Calculated properties

ZrHfO4 (Pc), Ti–F complex (TiHf–FO), polar orthorhombic phase, Hf and Zr in alternate (001) planes, charge 0, spin 1/2, on the O site with 2 Hf and 1 Zr at a mean 2.11 Å, about C1 symmetry, nucleus: F with 1 Ti at 2.15 Å, 1 Hf at 2.27 Å and 1 Zr at 2.29 Å, part of the defect, 2.15 Å from the atom with the most spin by r2SCAN on HSE06 geometries → net unpaired spin inside the atomic Voronoi polyhedron 0.015 electrons
hexagonal La2O3 (P-3m1), Y on La's site next to interstitial H, charge 0, spin 1/2, about Cs symmetry, nucleus: O with 1 Y at 2.24 Å, 3 La at 2.38 to 2.46 Å and 1 H at 2.56 Å, 2.56 Å from the atom with the most spin by r2SCAN on HSE06 geometries (remark: this charge is never the stable one; in a test radical the isotropic part was over 25% off the all-electron value) → ¹⁷O A_iso -10.2 MHz, axial component of the ¹⁷O hyperfine tensor, (A∥ − A_iso)/2 -7.03 MHz
gaseous Nb(iPr)Cl4, name: tetrachloro(isopropyl)niobium by ωB97M-V//ωB97X-D3(BJ) (remark: not checked against measurements) → vertical ionisation energy (VIE) 9.85 eV, adiabatic IP 8.44 eV, vertical electron affinity 2.49 eV, electron affinity E(optimized neutral) − E(optimized anion) 2.90 eV, anion vertical detachment energy 3.13 eV
OH-functionalized Si(111) surface with one group bonded to each top-layer Si, band of the antisymmetric Si-O stretch of O bonded to two Si (one mode per cell) at the reacting site after the step O-H* + SiMe3(NMe2) → O-SiMe3* + HNMe2, computational cell 1.2 nm² in area by r2SCAN+rVV10 (remark: an idealized termination; the product may have lower forms) → harmonic vibrational frequency 1089 cm-1, harmonic band position after H → D exchange 1091 cm-1
H:GaP(001)-2×2, reaction Mg(C5H5)2(g) + H* → MgC5H5* + C5H6(g) (exchange with a surface group; the molecule's C atom bonds to the surface group's H atom, and the rest of the molecule stays on the surface) at a surface P atom, each dimer carrying one hydrogen atom, supercell area 1.18 nm² by RPBE//r2SCAN+rVV10 (remark: not checked against measurements) → activation energy from the adsorbed state 0.53 eV, transition-state energy relative to the separated reactants 1.28 eV, reverse barrier from the adsorbed products 0.10 eV, E_a,overall incl. desorption (largest energy increase from any state to a later one) 1.28 eV
aqueous conversion of [Y(C3H3O4)(H2O)7]²⁺ (square antiprismatic, singlet, ligand bound by 1 carboxyl O, protonated at carboxyl O) to [Y(C3H3O4)(H2O)8]²⁺ (tricapped trigonal prismatic, singlet, ligand bound by 1 carboxyl O, protonated at carboxyl O), balanced by liquid water; ligand, in any protonation state: malonate by ωB97M-V/SMD//B3LYP-D4 with no outer waters (remark: not checked against measurements) → standard Gibbs energy change (ΔG°, 25 °C) 19.9 kJ/mol
hydroxylated (0001) surface of α-quartz SiO2 with 9.7 geminal Si-OH groups per nm², etch step (*O)2SiF2 + HCl(g) + NH3(g) → (*O)SiClF2 + *OH + NH3(g) (HCl breaking the Si-O back bond, with NH3 as the proton's relay), simulation box with 1.44 nm² in-plane area by r2SCAN+rVV10 (remark: not checked against measurements; a better way to the gas may need less) → E_des of the gaseous product 0.63 eV
zero-bias MIM junction of FE Hf0.5Zr0.5O2(001) (Pca2_1) with Mo(110) on both sides, 8 cation planes thick, ordered alloy, bcc Mo strained to fit the film, abrupt single-domain model, polarization counted from cubic fluorite, with Pt in place of the metal of the electrode's first plane at its top interface, at the bottom electrode by RPBE on r2SCAN+rVV10 geometries (remark: the same calculation in r2SCAN+rVV10 missed its lab check; an electrode reconstructed; includes any change in the interface's bonding) → electron barrier change ΔΦ_n upon polarization switching (away from the electrode minus toward it) 0.32 eV
rutile GeO2 (P42/mnm), Fe on Ge's site, in its lowest form at each charge by HSE06 (remark: the supercell may bias an open shell's anisotropy; not checked against measurements) → slope of the defect formation energy versus biaxial strain in the (001) plane (tensile positive) for charge state 0 50 meV/%, slope of defect formation energy vs. axial tensile strain, uniaxial stress in the [100] direction, q = 0 14 meV/%
GaN, N–Ge complex (N_i–Ge_Ga), charge +1, spin 1/2, about C1 symmetry, nucleus: N with 1 N at 1.33 Å, 1 Ge at 1.80 Å and 1 Ga at 1.91 Å, part of the defect, 1.33 Å from the atom with the most spin by r2SCAN on HSE06 geometries → ¹⁴N quadrupole coupling constant e²qQ/h -4.42 MHz, net unpaired spin inside the atomic Voronoi polyhedron 0.279 electrons
amorphous In-Ga-Zn oxide (In:Ga:Zn = 3:1:2), O atom (bonded to 2 In, 1 Ga and 1 Zn; 3.78 Å from the defect) at interstitial H (charge -1; as H on metal; nearest metals Zn at 1.7 Å, In at 1.9 Å, In at 2.2 Å, In at 2.8 Å and In at 3.2 Å) by HSE06 on r2SCAN geometries (remark: such values missed their lab check; a learned potential made the glass; usually not the lowest form at this charge) → ¹⁷O quadrupolar coupling constant C_Q 1.51 MHz
Ru(0001), with a full layer of H in fcc hollows, surface Ru atom (bonded to 2 H and 9 Ru; level with the adsorbate-free surface's top heavy atom; one of 3 alike) beside reacted Ta(NtBu)(NEt2)3 (turned into C16H40N4Ta (with H from the slab, with no bond to the surface)), coverage 0.63 per nm² by RPBE ΔSCF on r2SCAN+rVV10 geometries (remark: its lab check passed, but had no case like this; other products may be lower) → E_B(Ru 3d5/2) (E_F = 0, calibrated to one experimental line) 279.72 eV, ruthenium 3d5/2 core-electron binding energy shift (ΔCEBE) from the same level in the substrate -0.27 eV
(-111)-oriented monoclinic ZrO2 after surface hydroxylation (4.5 × 10¹⁴ OH/cm² in bridging sites), F atom (bonded to C, and to Zr of the surface) of intact adsorbed hexafluorobutadiene, areal coverage of 0.75 per square nanometer by HSE06 ΔSCF on r2SCAN+rVV10 geometries (remark: its lab check passed, but had no case like this) → binding energy E_b of the fluorine 1s level with respect to the vacuum level of the surface without adsorbates (calibrated to one measured line) 691.43 eV
amorphous In-Ga-Zn oxide (In:Ga:Zn = 4:1:1), In atom (neighbours O at 2.09, 2.10, 2.20 and 2.25 Å; H at 1.75 Å; nearest metal In at 3.18 Å; 1.75 Å from the defect) at an O vacancy holding one H (charge -1; as H on metal; the missing O was bonded to 4 In; nearest metals In at 1.6 Å, In at 2.0 Å, In at 2.3 Å, In at 2.7 Å and In at 3.8 Å) by HSE06 ΔSCF on r2SCAN geometries (remark: not checked against measurements; a learned potential made the glass; it may ionize in a larger cell; metals trap two of the electrons, and in HSE06 such forms are almost never as stable as charge +1; without the cell's charged background, about 0.2 eV higher per unit of positive charge) → XPS chemical shift ΔE_b of the In 3d level relative to its mean in the defect-free film -0.04 eV
SnSSe (Se-Sn-S upward) on ZrSe2, AbC BaC stacked heterobilayer, stacking listed bottom to top, anions in uppercase, layers strained to a common in-plane lattice constant by r2SCAN+rVV10 (remark: not checked against measurements) → E_v(Γ) vs. top-surface vacuum level -6.257 eV, VBM weight on layer 1 from the bottom 99 %, VBM weight on layer 2 from the bottom 1 %, M-valley conduction band edge E_c relative to the vacuum level on the upper side -5.599 eV, fraction of the CBM state localized on layer 1 from the bottom 74 %, fraction of the CBM state localized on layer 2 from the bottom 26 %
F/NH-terminated a-Si3N4 (4.3 F/nm², 4.3 NH/nm²), etch step H(g) → H (on the site's neighbour N), with the surface's Si-N parted (the first reaction of H• near the Si-N back bond of (*N)2SiF2; once the site has reacted with 1 HF), near the site: one N that starts bonded to Si at 1.72, Si at 1.74 and Si at 1.77 Å, 1.16 nm² cell by r2SCAN+rVV10 (remark: one patch of a glass that a learned potential made; one site of one small amorphous model; the surface is metastable, as it has a lower form) → N-H distance at the transition state (a bond that the reaction forms) 1.25 Å, lower-bound value of the transition structure's imaginary frequency 1063 cm-1